Calculated properties

Ga on C's site in 3C-SiC (F-43m) (charge -1, no free-carrier scattering, 1e20 defects/cm³) was studied in r2SCAN + T-matrix and Boltzmann transport (remark: this method missed its lab check on dopants that give free carriers), where its average inverse relaxation time for phonon-defect scattering at 2 THz (mass term only) equals 0.32 ns⁻¹, its average inverse relaxation time for phonon-defect scattering at 3 THz (mass term only) equals 2.1 ns⁻¹, its average inverse relaxation time for phonon-defect scattering at 4 THz (mass term only) equals 9.7 ns⁻¹, its average inverse relaxation time for phonon-defect scattering at 6 THz (mass term only) equals 160 ns⁻¹, its average inverse relaxation time for phonon-defect scattering at 8 THz (mass term only) equals 120 ns⁻¹ and its average inverse relaxation time for phonon-defect scattering at 12 THz (mass term only) equals 57 ns⁻¹.